Calculated properties

| Crystal | Symmetry | System | Method | Remark | Result |
|---|---|---|---|---|---|
| Ti3Cu2 | I4/mmm, No. 139 | (110) facet, 8.7 Å thick layer | PET-OMat-S (machine-learned potential) | - | E_surf 1.68 J m-2 |
| Mn2Co3Si | Cmmm | (010) surface, 17.9 Å film | r2SCAN | - | net spin moment 1.62 Bohr magnetons per atom |
| ordered MoSe0.5Te1.5 | P2/m, No. 10 | two-dimensional crystal, 4 monolayers | rVV10 | - | CBM depth below vacuum 4.32 eV |
| epsilon-Ti2N | - | H_i^{×}, 24-atom supercell | r2SCAN | - | density of electronic states g(E) within roughly 0.4 eV on either side of the Fermi level 0.445 states/eV per atom |
| TiTaAl2C4 | C2/m | (010) surface, 7.7 Å film | r2SCAN | - | vacuum work function 4.79 eV |
| In2Ga5Sb7 | Cm, No. 8 | - | PBEsol | - | bulk modulus B0 48 GPa |
| Ti3Cr2Si3 | P63/mcm, No. 193 | H_i^{×}, 32-atom simulation cell, with respect to the elemental phases | MACE-MPA-0 (machine-learned potential) | - | E_form -0.53 eV |
| CaPdO3 | P6322, No. 182 | Ca_i^{×}, 30-atom supercell | mBJ | - | calculated max. energy gap near EF 1.433 eV; calculated energy gap between occupied and unoccupied states 0.000 eV |
| rutile WO2 | P42/mnm, No. 136 | (101) facet, 4.7 Å thick layer | PBEsol | - | density of electronic states g(E) within roughly 0.2 eV on either side of the Fermi level 0.348 states/eV per atom |
| Na2PbMnCl6 | R3 | Au substituting for Mn, 1 in 4 | r2SCAN | - | net spin magnetic moment per cell 16 Bohr magnetons; maximum local spin moment 4.567 Bohr magnetons |
| ZrTa2MoSiGe | C2 | - | r2SCAN | - | density of electronic states g(E) within roughly 0.4 eV on either side of the Fermi level 0.644 states/eV per atom; enthalpy of mixing ΔH_mix from the Fmm2 end members ZrTa2MoSi2 and ZrTa2MoGe2 6.123 meV per atom |
| Tl2ReCl2Br4 | C2/m, No. 12 | - | r2SCAN+rVV10 | not the ground state | ΔHf -1.01 eV/atom |